Computed values

Sr4CaCdO6 (No. 12) was studied in DFT (LDA), where its ΔE_mix vs. P-3m1 Sr2CdO3 and P-3m1 Sr2CaO3 equals 0.582 meV per atom.
Within PET-OMat-S (machine-learned potential), Sr3Ag2Cd2P4 (No. 164) is found to have a frequency of the lowest Γ-point optical mode (negative values denote imaginary frequencies) of 44.26 1/cm.
BaSr2CaS4 (No. 65) was studied in DFT (PBEsol), where its K0 equals 53 GPa.
YSc3O8 (No. 8) was studied in DFT (PBEsol), where its frequency of the lowest Γ-point optical mode (negative values denote imaginary frequencies) equals 148.1 1/cm, its mean electronic dielectric constant ε∞ equals 4.737 and its mean long-wavelength refractive index equals 2.176.
InGaS2 (No. 156) was studied in rVV10, where its electron effective mass equals 0.12 m0.
Within MACE-MPA-0 (machine-learned potential), LaIn2Ge2 (No. 164) (remark: without LO-TO splitting) is found to have an ω_max(Γ) of 168 1/cm.
HgZn3S2Te2 (No. 156) was studied in DFT (r2SCAN), where its frequency of the lowest Γ-point optical mode (negative values denote imaginary frequencies) equals 18.41 1/cm.
Within N12-SX, Ba3Sr3As2PBr3 (Cm) (+2.4% biaxial strain in the (010) plane) is found to have a computed VBM–CBM gap of 2.05 eV.
Within PET-OMat-S+D3(BJ) (machine-learned potential), In4PAsSb2 (Pmm2) is found to have a frequency of the lowest Γ-point optical mode (negative values denote imaginary frequencies) of 31.61 1/cm.
Within HISS, PtZn2 (No. 164) (remark: doubtful) is found to have a ⟨vF⟩ of 11.05 10⁵ m/s.
Within r2SCAN+SOC, Mg2PtCu (No. 123) is found to have an average volume per atom of 15.3 Å³/atom.
ilmenite-type ZnSnO3 (R-3) was studied in PBEsol0, where its average volume per atom equals 11.1 Å³/atom.